First-principles data

HSE06 predicts that aluminum on the zirconium site adjacent to a hydrogen interstitial (Al_Zr–H_i) in ordered Hf0.5Zr0.5O2 [Pc, No. 7] (total magnetization (μB): 1 for q = +1, 0 for q = 0) (remark: the same atoms are lower as another defect; the host also self-traps holes; from an extrapolated curve; such barriers missed their lab check, and real ones can be far lower) has a classical capture barrier from the configuration-coordinate curves (hole capture at charge 0) of 0.15 eV and a Marcus capture barrier (hole capture at charge 0) of 0.18 eV. HSE06 gives magnesium on the silicon site adjacent to titanium on the silicon site (Mg_Si–Ti_Si) in 4H-SiC (on two quasi-cubic Si lattice sites, total spin moment 1 μB in the -1 charge state and 0 μB in the -2 charge state) (remark: such barriers missed their lab check, and real ones can be far lower) a classical capture barrier from the configuration-coordinate curves (electron capture at charge -1) of 1.48 eV, a Marcus capture barrier (electron capture at charge -1) of 1.89 eV and a Marcus capture barrier (hole capture at charge -2) of 0.37 eV. HISS predicts that indium on the hafnium site adjacent to lutetium on the hafnium site (In_Hf–Lu_Hf) in monoclinic HfO2 [P21/c, No. 14] (total magnetization (μB): 1 for q = -1, 0 for q = -2, metastable minimum for q = -2) (remark: one charge is never the lowest (negative U); the pair isn't bound at some charges; the host also self-traps holes; from an extrapolated curve; such barriers missed their lab check, and real ones can be far lower) has a classical capture barrier from the configuration-coordinate curves (hole capture at charge -2) of 0.01 eV.